Simulation summary

compound & case & theory & remark & result \\
\hline
hydroxylated α-Al2O3(0001), with 15.3 bridging OH per nm² & F atom (bonded to W) of intact adsorbed WF6, coverage 0.73 per nm² & r2SCAN ΔSCF on r2SCAN+rVV10 geometries & not checked against measurements; a bond of the surface opens & initial-state part of BE(F 1s) − BE(1s of W-bonded F in WF$_{6}$ gas) -2.10 eV \\
amorphous MoO$_{3}$ with an OH density of 4.1 nm⁻², as a model of native Mo oxide & MoO2Br2 adsorbed, 1.46 nm² cell, gas at 10 Pa & transition-state theory on HSE06-D3(BJ)//r2SCAN+rVV10 & not checked against measurements; one patch of a glass that a learned potential made & log10 of the equilibrium fractional coverage of the molecular (non-dissociated) precursor state at 250 °C, ignoring its reactions -6.6 \\